Calculated properties

With DFT (PBEsol), we obtain for the V(In)⁰ defect (site 3 of 5) in GaIn₁₂Sn₃ (P4/mmm) (32-atom cell) a density of states within about 0.4 eV of the Fermi level of 0.499 states/eV per atom.